| formula | space group | method | net spin moment [μB per atom] |
|---|---|---|---|
| orthorhombic Mn2NiTe2 | Ibam | r2SCAN+rVV10 | 0.00 |